Crystal, Symmetry, Functional, Remark, Formation enthalpy [eV atom⁻¹]
Al₅In₂Sb₇, No. 160, AM05, doubtful: it includes the strain energy of another functional's geometry, -0.07